cubic ordered Mg₀.₇₅Cd₀.₂₅S (space group Pm3̄m) / r2SCAN meta-GGA / formation energy per atom: -1.42 eV/atom
orthorhombic Cs₂SnTe₄ (space group Pnma) / DFT (PBEsol) / formation energy per atom: -0.62 eV/atom
cubic OV₂Zr₂ (space group Fd3̄m) / DFT (PBEsol) / formation energy per atom: -1.12 eV/atom
tetragonal Cs₂Li₂RbTe₂ (space group P4/nmm) / r2SCAN+rVV10 / formation energy per atom: -1.06 eV/atom
monoclinic B₅C₂N₅ (space group P2/c) / r2SCAN meta-GGA / formation energy per atom: -1.09 eV/atom
rhombohedral HLaLuO₄SeY (space group R3̄m) / optB86b-vdW / formation energy per atom: -2.98 eV/atom
Hf3B2Te (space group P63/mmc) / r2SCAN meta-GGA / formation energy per atom: -0.76 eV/atom
tetragonal O₃₂PdSr₁₆Ti₇ (space group P4/mmm) / r2SCANh / formation energy per atom: -3.20 eV/atom
triclinic Ag₇F₄₈InMn₇Sm (space group P1) / r2SCAN+U / formation energy per atom: -2.25 eV/atom
orthorhombic Sc₂Se₂Te (space group Fddd) / r2SCAN+rVV10 / formation energy per atom: -1.78 eV/atom
monoclinic Br₄GdNa (space group P2/c) / r2SCAN meta-GGA / formation energy per atom: -2.01 eV/atom
tetragonal Bi₂Pd₅Y (space group I4/mmm) / r2SCAN meta-GGA / formation energy per atom: -0.54 eV/atom
CsFe6Co14Ga10 (space group P-4m2) / r2SCAN meta-GGA / formation energy per atom: -0.19 eV/atom
tetragonal GeZr₂ (space group I4/mcm) / DFT (PBEsol) / formation energy per atom: -0.81 eV/atom
rhombohedral Al₃As₅CdPb (space group R3m) / r2SCAN meta-GGA / formation energy per atom: -0.27 eV/atom
hexagonal ordered NiGa₀.₂₅Al₀.₇₅ (space group P6/mmm) / r2SCAN meta-GGA / formation energy per atom: -0.48 eV/atom